gaseous Al(NCO)3⁻, doublet, anion of: tris(isocyanato)aluminium by ωB97X-D3(BJ) → zero-point energy 1.103 eV
gaseous Mg(OH)(OiPr)⁻, doublet, anion of: hydroxo(isopropoxo)magnesium by ωB97X-D3(BJ) → zero-point energy 2.981 eV
gaseous Mo(EtCp)(NO)⁺, doublet, cation of: (ethylcyclopentadienyl)(nitrosyl)molybdenum by ωB97X-D3(BJ) → zero-point energy 4.104 eV
gaseous SbH2(NHMe), name: dihydrido(methylamido)antimony by ωB97X-D3(BJ) → zero-point energy 1.860 eV
gaseous PH2(NHMe), name: (methylamino)phosphine by ωB97X-D3(BJ) → zero-point energy 1.989 eV
gaseous SiH3(OiPr)⁺, doublet, cation of: isopropoxysilane by ωB97X-D3(BJ) → zero-point energy 3.307 eV
gaseous AlMe(vinyl), name: methyl(vinyl)aluminium by ωB97X-D3(BJ) → zero-point energy 2.101 eV
gaseous IF7, name: iodine heptafluoride by ωB97X-D3(BJ) → zero-point energy 0.502 eV, lowest harmonic wavenumber 29 cm-1, highest harmonic wavenumber 769 cm-1
gaseous WCpH2⁻, triplet, anion of: (cyclopentadienyl)dihydridotungsten by ωB97X-D3(BJ) → zero-point energy 2.610 eV
gaseous Mo(NtBu)⁻, quartet, anion of: (tert-butylimido)molybdenum by ωB97X-D3(BJ) → zero-point energy 3.409 eV
gaseous C5Me5, name: pentamethylcyclopentadienyl radical by ωB97X-D3(BJ) → zero-point energy 5.959 eV
gaseous SiF3(OSiH3), name: trifluoro(siloxy)silane by ωB97X-D3(BJ) → zero-point energy 1.101 eV
gaseous SnFBr, name: bromofluorotin by ωB97X-D3(BJ) → zero-point energy 0.062 eV
gaseous SiCl3(SH)⁺, doublet, cation of: trichloro(sulfanyl)silane by ωB97X-D3(BJ) → zero-point energy 0.409 eV, lowest harmonic wavenumber 29 cm-1, highest harmonic wavenumber 2679 cm-1
gaseous PBr2⁻, singlet, anion of: phosphorus dibromide by ωB97X-D3(BJ) → zero-point energy 0.051 eV
gaseous AsCl2Br⁻, doublet, anion of: bromodichloroarsine by ωB97X-D3(BJ) → zero-point energy 0.065 eV